Computed values

r²SCAN gives Tm4As3S3 (#99) an enthalpy of formation of -1.87 eV/atom.